{"compound": "a-InGaZnO (In:Ga:Zn = 2:1:2)", "system": "O atom (bonded to 1 In and 3 Ga; 3.28 Å from the defect) at interstitial H (charge -1; as H on metal; nearest metals In at 1.8 Å, In at 2.0 Å, In at 3.0 Å, Ga at 3.0 Å and Zn at 3.2 Å)", "method": "r²SCAN", "remark": "not checked against measurements; a learned potential made the glass; usually not the lowest form at this charge; without the cell's charged background, about 0.2 eV higher per unit of positive charge; with the core hole its sign may differ", "initial-state O 1s binding-energy shift (relative to its element's mean in the defect-free film) [eV]": 0.33, "initial-state O 1s binding-energy shift (relative to the same atom without the defect) [eV]": -0.06}
{"compound": "CH2C(N)N(ads) → CH2CN(ads) + N(ads) on NiSi(111) with mixed Ni/Si termination", "method": "harmonic transition-state theory on rev-vdW-DF2", "remark": "this method missed its lab check on barriers", "log10 of the forward rate constant in s⁻¹ (200 °C)": -0.5, "log10 of the forward rate constant in s⁻¹ (300 °C)": 2.1, "log10 of the forward rate constant in s⁻¹ (400 °C)": 3.9, "log10 of the backward rate constant in s⁻¹ (300 °C, per site at unit coverages)": 1.6}